Calculated properties

crystal  symmetry  system  experimental value  method  remark  result
TaVGe  Imma  -  -  MACE-MPA-0 (machine-learned potential)  without LO-TO splitting  highest zone-center phonon 338 cm-1
stannite-type CuZn2InS4  -  under uniaxial strain of +2.4% in the [110] direction, other dimensions fixed  -  r²SCAN  -  calculated smallest direct gap 1.067 eV
Ba2 O5 Tl2  Ima2, #46  +1.2% equibiaxial strain in (001)  -  PET-MAD-S 1.6 (machine-learned potential)  -  energy relative to the unstrained cell 2.209 meV/atom; mean in-plane stress, positive in tension 1.597 GPa
Pd3 Sn1  Pmmn, #59  -  -  PET-OMAD-S (machine-learned potential)  without LO-TO splitting  highest zone-center phonon 209 cm-1
Ga1 Pt2 Sc1  P6_3/mmc, #194  -  -  PBEsol  -  density of states within about 0.2 eV of the Fermi level 0.566 states/eV per atom; shear modulus (Hill average) 49.90 GPa; Young's modulus (Hill average) 136.2 GPa; elastic constant C11 240.7 GPa; elastic constant C12 155.4 GPa; elastic constant C13 116.5 GPa
Pd5 Se1 Zn1  P4/mmm, #123  -  -  rSCAN  -  density of states within about 0.2 eV of the Fermi level 0.273 states/eV per atom
Ga1 Mn1 V1  I4mm, #107  -  -  PBEsol  -  elastic constant C13 144.0 GPa; elastic constant C33 285.6 GPa; elastic constant C44 93.70 GPa; Poisson's ratio (Hill average) 0.297; longitudinal speed of sound in a polycrystal 6.421 km/s; transverse speed of sound in a polycrystal 3.448 km/s
Ni1 Te1 Zn1  F-43m, #216  -  -  PBEsol+DMFT  -  largest lasting moment of a d shell in the paramagnet 0.042 μB; largest instantaneous moment of a d shell 0.885 μB; mass enhancement of the quasiparticles 1.176
C1 O1 Zr2  R-3m, #166  -  -  HSE06  -  elastic Debye temperature 595.1 K
w-aluminium nitride  -  -  electronic permittivity 4.6, refractive index 2.2 (wurtzite, 300 K)  PBEsol  -  lowest optical phonon at the zone centre (negative if imaginary) 235.4 cm⁻¹; mean electronic relative permittivity 4.563; long-wavelength refractive index (mean over directions) 2.136; birefringence (extraordinary less ordinary index) 0.054
Ga1 Pd1 Pt2  Fmmm, #69  -  -  PBEsol  -  volume 14.6 Å³/atom
CdHg2SSe2  Cmc21  -  -  r²SCAN  -  formation energy -0.42 eV/atom
Y4NiCu3  P4/mmm  -  -  HSE06  -  formation energy -0.27 eV/atom
ordered Mg0.8Zn0.2O  R-3m, #166  -  -  r²SCAN  -  hole mass (harmonic mean over directions) 1.241 m_e
Bi2 Cd2 Mg1  P-3m1, #164  -  -  r²SCAN  -  volume 28.5 Å³/atom
Br2 Cl4 Ga1 Ge1 Rb1  C2, #5  -  -  SCAN+rVV10  -  electron effective mass 0.95 m_e